Computed values

At the HSE06, intrinsic part, bands filled at 300 K level, Hf3N4Sc [#221] shows an intrinsic spin Hall conductivity calculated with HSE06 of 17 ħ/e S/cm and a HSE06 spin Hall conductivity with spin polarization parallel to the spin current of 0 ħ/e S/cm.